DFT results

compound, functional, remark, base-10 logarithm of the forward reaction rate constant in s⁻¹ at 200 °C, base-10 logarithm of the forward reaction rate constant in s⁻¹ at 300 °C, base-10 logarithm of the forward reaction rate constant in s⁻¹ at 400 °C, "lg(k_rev/s⁻¹) at 300 °C, site-normalised, unit coverages"
dissociation of adsorbed SiCl2I into SiCl2* and I* on Si-terminated NbSi2(10-12), harmonic transition-state theory on rev-vdW-DF2, this method missed its lab check on barriers, 11.8, 11.9, 12.0, 8.1